Calculated properties

When Sc3MgCu4 [R-3m, #166] is calculated with r2SCAN, the net spin moment is 0.00 μB per atom.
When Sn5Se7 [P21/m, #11] is calculated with r2SCAN, the net spin moment is 0.00 μB per atom.
When rock-salt CaTe [Fm-3m, #225] is calculated with PBE0, the net spin moment is 0.00 μB per atom.
We ran r2SCANh on In2SnO5 [Cmcm] and found that its net spin moment is 0.00 μB per atom.
When LaBi2O4I [P4/mmm, #123] is calculated with HSE06, the net spin moment is 0.00 μB per atom.
We ran r2SCAN on Dy2Pd2In [P4/mbm, #127] (remark: 4f moments left out) and found that its net spin moment is 0.00 μB per atom.
We ran r2SCANh on ferroelectric LiNbO3 [R3c, #161] and found that its net spin moment is 0.00 μB per atom.
When Sc2N [Fd-3m, #227] is calculated with r2SCAN, the net spin moment is 0.00 μB per atom.
We ran r2SCAN on Na2MnCo2 [Immm, #71] and found that its net spin moment is 0.00 μB per atom.
When CsHoCdTe3 [Cmcm] is calculated with r2SCAN+rVV10 (remark: 4f moments left out), the net spin moment is 0.00 μB per atom.
When V2O5 [Pnma, #62] is calculated with HSE06+D3, the net spin moment is 0.00 μB per atom.
When Zr5AuIn2 [P4/mmm] is calculated with PBEsol, the net spin moment is 0.00 μB per atom.
When MoSeS [R3m, #160] is calculated with r2SCAN+D4, the net spin moment is 0.00 μB per atom.
We ran r2SCAN on C14 Ti2Ni3Si and found that its net spin moment is 0.27 μB per atom.
When Ba8Bi4H2O [I4/mmm, #139] is calculated with HSE06, the net spin moment is 0.00 μB per atom.
We ran r2SCAN on Mn3Co4Ge [I4/mmm, #139] (remark: the magnetic order is undecided) and found that its net spin moment is 1.03 μB per atom.